Calculated properties

[DFT-PBEsol] L12 MnPt₃: average transport spin polarization P (phonon scattering only) = 50 %, maximum spin polarization of the phonon-limited current over all directions = 50 %, absolute value of the average spin polarisation of the phonon-limited current = 50 %, smallest principal value of the phonon-limited resistivity tensor at 300 K = 7.65 μΩ·cm
[DFT-PBEsol] Sr₂YIrO₆ (P2₁/c): average transport spin polarization P (phonon scattering only) = -100 %, maximum spin polarization of the phonon-limited current over all directions = 100 %, absolute value of the average spin polarisation of the phonon-limited current = 100 %, smallest principal value of the phonon-limited resistivity tensor at 300 K = 72.65 μΩ·cm